DFT results

- H interstitial in amorphous In-Ga-Mg-O (In:Ga:Mg = 1:1:1), 154-atom sample no. 5: HISS + transition-state theory with r²SCAN prefactors (remark: a learned potential made the glass; the activation energy is too high, to judge by measurements on In-Ga-Zn oxides) log10 of the defect's diffusivity in cm²/s (at 100 °C, Fermi level at the conduction band minimum, with trapping at charge -1) -27.6, log10 of the defect's diffusivity in cm²/s (at 200 °C, Fermi level at the conduction band minimum, with trapping at charge -1) -21.7, log10 of the defect's diffusivity in cm²/s (at 300 °C, Fermi level at the conduction band minimum, with trapping at charge -1) -17.9, log10 of the defect's diffusivity in cm²/s (at 400 °C, Fermi level at the conduction band minimum, with trapping at charge -1) -15.2